Task: estimate the DFT-PBE result for a sheet of Zn2SeTe (on the lattice of Sn2SeTe) (remark: doubtful: a control may not isolate what it is meant to, or may not be quite as described).
Answer: ionization energy 5.5 eV

Task: estimate the vdW-DF-C09 result for a sheet of ZrSSe (remark: doubtful).
Answer: ionization energy 5.7 eV

Q: What does DFT-PBEsol give for a sheet of WMoSe4 (+2% biaxial strain in its plane)?
A: The ionization energy is 5.3 eV.

Q: What does DFT-r2SCAN give for a free-standing 2D crystal of MoTe₂?
A: The ionization energy is 5.1 eV.